Compound	Space group	Case	Method	Theoretical electronic band gap [eV]
rhombohedral ordered Sn0.5Ge0.5S0.25Te0.75	R3m	-	HSE06 hybrid DFT	0.6
hexagonal Mg2PtZn	P63/mmc	-	HISS	0.0
orthorhombic Ni2CuAl	Pmmm	-	r²SCAN+rVV10	0.0
orthorhombic BaO3	Aea2	under 5 GPa	PBE0+SOC	5.7